Calculated properties

We ran r²SCAN+rVV10 on a 2-atom Cu cluster on TiN(111), with a full layer of O in the places of the next N, and H on one O in three (lowest form found, unreacted with the surface) (remark: this method missed its lab check; an idealized termination) and found that its formation energy per atom with respect to bulk metal is 2.20 eV and its E<sub>bind</sub> per atom, free-atom reference (positive = stable) is 1.93 eV.

When the m-HfO<sub>2</sub>(-111)-supported Mo_2 cluster (bare support) (lowest form found, unreacted with the surface) is calculated with DFT-PBEsol (remark: the same calculation in r2SCAN+rVV10 missed its lab check), the formation energy per atom with respect to bulk metal is 3.37 eV and the E<sub>bind</sub> per atom, free-atom reference (positive = stable) is 3.75 eV.

When Ir_4/CH<sub>3</sub>–Si(111) (one CH<sub>3</sub> on each top-layer Si atom) (lowest form found, unreacted with the surface) is calculated with rev-vdW-DF2 (remark: the same calculation in r2SCAN+rVV10 missed its lab check), the formation energy per atom with respect to bulk metal is 3.71 eV and the E<sub>bind</sub> per atom, free-atom reference (positive = stable) is 4.00 eV.

We ran rev-vdW-DF2 on a 3-atom Ru cluster on α-cristobalite SiO2(101) with 4.9 NH2 per nm² (lowest form found, unreacted with the surface) (remark: the same calculation in r2SCAN+rVV10 missed its lab check; may include a change of the surface itself; rests on an intact structure that is metastable against reacting with the surface; a cluster changed between flat and heaped in this method; the surface is metastable, as it has a lower form) and found that its formation energy per atom with respect to bulk metal is 3.88 eV and its E<sub>bind</sub> per atom, free-atom reference (positive = stable) is 3.28 eV.

We ran DFT-PBEsol on a 2-atom Ni cluster on a free monolayer of MoS2, with one top S in 16 missing (lowest form found, unreacted with the surface) (remark: the same calculation in r2SCAN+rVV10 missed its lab check; a cluster changed between flat and heaped in this method) and found that its formation energy per atom with respect to bulk metal is 0.98 eV and its E<sub>bind</sub> per atom, free-atom reference (positive = stable) is 4.48 eV.